First-principles data

Calculations on an O vacancy near the interface of orthorhombic HfO2(100) on amorphous SiO2 (0.6 Å into the amorphous SiO2 from interface 1, at a site bonded to 1 Hf + 1 Si) with HISS (remark: one site in one model; a metastable level in HSE06; the carrier is trapped on other atoms nearby; not converged with the cell's size; the same calculation in HSE06 missed its lab check) yield an E$_t$ − E$_V$ (-1/-2, o-HfO$_2$) of 5.98 eV.